DFT results

r2SCAN run on iron cobalt boride (FeCo3B2) [Fmm2, no. 42], (110) face, 3.6 Å film finished: theoretical bandgap = 0.0 eV
LDA run on SnHgSeTe [R3m, no. 160], free-standing 2D crystal, 1 layer finished: theoretical bandgap = 0.2 eV